| formula | system | theory | remark | ¹⁷O quadrupolar coupling constant C_Q [MHz] |
|---|---|---|---|---|
| melt-quenched amorphous InGaZnO<sub>4</sub> (quench rate 3 K/ps) | O atom (bonded to 1 In and 2 Ga; 2.98 Å from the defect) at an O vacancy (charge +2; the missing O was bonded to 1 In, 1 Ga and 2 Zn; nearest metals Zn at 2.1 Å, In at 2.2 Å, Zn at 2.3 Å, Ga at 2.6 Å and Ga at 3.6 Å) | HSE06 on r2SCAN geometries | such values missed their lab check; a learned potential made the glass; includes a lasting rearrangement of the glass | 6.13 |